DFT results

When S substituting for Ni at the coincidence interface of Si-terminated NiSi2(111) with Ti-terminated TiN(111) (substituting on the most open Ni site, one solute atom per 0.88 nm², matched at 7:12 surface cells, rotated by 10.9°, TiN strained by -2.8% and -2.8%) is calculated with r2SCAN meta-GGA (remark: not checked against measurements; an idealized interface, with no sites tried inside the TiN; the solute relaxes over 1 Å off that site), the impurity segregation energy with respect to a substitutional lattice site in bulk NiSi2 (negative if bound) is -2.68 eV. We ran PBE0-D3(BJ)//ωB97X-D3(BJ) on HfCl2(NH2)⁺ formation from gas-phase HfCl3(NH2) (e⁻ + HfCl3(NH2) → HfCl2(NH2)⁺ + Cl + 2e⁻) (remark: not checked against measurements) and found that its thermochemical reaction threshold ΔE(0 K) is 12.30 eV. We ran r2SCAN-D4//ωB97X-D3(BJ) on the gas-phase ion-pair formation e⁻ + Co(EtCp)H → Co(EtCp)⁺ + H⁻ + e⁻ (remark: not checked against measurements) and found that its thermochemical reaction threshold ΔE(0 K) is 8.83 eV. We ran B2GP-PLYP-D3(BJ)//ωB97X-D3(BJ) on the gas-phase dissociative ionization e⁻ + CH2OMe → CH3OCH⁺ + H + 2 e⁻ (parent molecule: methoxymethyl radical) (remark: not checked against measurements) and found that its thermochemical reaction threshold ΔE(0 K) is 11.54 eV. When RP-phase Sr4Ti3O10 ((001) film at 0% biaxial strain, space group Cmce, the ideal Ruddlesden-Popper cell's axes a ≤ b) is calculated with PBEsol on r2SCAN+rVV10 geometries (remark: this method missed its lab check; its symmetry isn't settled), the aa component of the electronic dielectric tensor is 5.75, the b-axis optical permittivity is 5.75 and the ε^∞_cc is 5.51. We ran ωB97M-V//r2SCAN+rVV10 with a CCSD(T) cluster correction on the reaction Cl* + Si2H6 → H* + SiH2(SiH3)Cl on Si0.5Ge0.5(100)-2×1 surface with one chlorine atom bonded to each end of every dimer (supercell area of 1.22 nm²) (remark: r2SCAN+rVV10 missed its lab check on barriers; a lower path may exist; one random arrangement of the alloy) and found that its transition-state energy relative to the separated reactants is 1.28 eV. We ran one-shot HSE06 on r2SCAN+rVV10 orbitals and geometries on a freestanding ZrO2 membrane with (111) faces and 3 cation layers, derived from the polar oIII polymorph (Pca2_1) (bulk P along [001], H2O surface density of 4 per 46 Å² on each of the two faces) (remark: not checked against measurements; some molecules are loosely bound and turn easily; sensitive to the arrangement of H; the k-mesh can miss a band edge) and found that its electron affinity χ of the positively poled surface, referenced to the bulk conduction band minimum is 0.73 eV and its depth of the bulk conduction band minimum below the vacuum level of the negative polar face is 1.23 eV. We ran r2SCAN-D4//PBE0-D3(BJ) on the gas-phase reaction [AlH3]2 → 2 AlH3 (remark: not checked against measurements) and found that its dissociation enthalpy at 298 K is 159.4 kJ mol⁻¹. When the reaction [C2H5S]* + Hf(NMe2)4 → NMe2* + [C2H5S]Hf(NMe2)3 (Hf(NMe2)4 = tetrakis(dimethylamido)hafnium) at a full inhibitor layer of ethanethiol (bound by EtSH + OH* → C2H5S* + H2O; 3.3 per nm²), less one molecule per cell, on amorphous HfO2 with 6.7 OH per 100 Å² of surface (supercell area of 1.19 nm²) is calculated with r2SCAN+rVV10 (remark: not checked against measurements; one patch of a glass that a learned potential made; the separated products may be too high), the E(separated products) − E(separated reactants) is 0.27 eV. When the perovskite compound SrTiO3 ((001) film, -2% epitaxial strain, I4cm structure) is calculated with DFT-LDA (remark: not checked against measurements), the energy cost of straining the stress-free cell is 37.7 meV per formula unit and the average in-plane stress (tensile positive) is -6.0 GPa. When an isolated pair of neutral Li and Pb atoms (lowest electronic state found, relative to the separate atoms) is calculated with scalar-relativistic CCSD(T) (remark: not checked against measurements; lacks spin-orbit coupling, which matters here), the interaction energy at a separation of 0.7 Å is 157.8 eV, the interaction energy at a separation of 0.8 Å is 100.2 eV, the interaction energy at a separation of 0.9 Å is 64.33 eV, the interaction energy at a separation of 1 Å is 42.05 eV, the interaction energy at a separation of 1.1 Å is 28.03 eV and the interaction energy at a separation of 1.2 Å is 19.02 eV. When the reaction RuO(dmpd)* → Ru(dmpd)* + O* on Ru(10-11) (dmpd: 2,4-dimethylpentadienyl) is calculated with harmonic transition-state theory on rev-vdW-DF2 (remark: this method missed its lab check on barriers), the log10(kf/s⁻¹) at 200 °C is 10.5, the log10(kf/s⁻¹) at 300 °C is 10.9, the log10(kf/s⁻¹) at 400 °C is 11.2 and the log10 of the reverse rate constant in s⁻¹ at 300 °C, per site at unit coverages is 6.5. We ran RPBE on rescaled r2SCAN geometries on a freestanding 0.73-nm-thick (110)-oriented thin film of Au in No. 225 (5-layer slab) (remark: this method missed its lab check on elements' work functions) and found that its electron work function is 4.83 eV. We ran r2SCAN+rVV10 on In(NMe2)3 adsorbed on amorphous InGaZnO4 with 6.9 OH per nm² (non-dissociative adsorption, θ = 0.86 nm⁻²) (remark: not checked against measurements; one small patch, and a learned potential made the glass; counts from the monomer, though the vapour can be largely dimers; the surface is metastable, as it has a lower form) and found that its adsorption energy, defined as E(adsorbate/surface) − E(surface) − E(free adsorbate) is -3.42 eV. We ran HSE06 hybrid DFT on interstitial iron within the layer of free-standing single-layer 1T-SnS2 (remark: the same atoms are lower as another defect; such values missed their lab check) and found that its (0/+1) thermodynamic transition level above the valence band edge is 1.73 eV, its (0/+1) thermodynamic transition level below the conduction band edge is 0.79 eV and its (+1/0) charge transition level relative to the vacuum level is -5.71 eV. We ran rev-vdW-DF2 on adsorbed CHC on the Ni-terminated (100) surface of δ-Ni2Si (axis convention b < a < c) and found that its nearest surface Ni distance from adsorbate C is 1.83 Å, its d_C–C of the adsorbed species is 1.28 Å and its intra-adsorbate C–H bond length is 1.08 Å.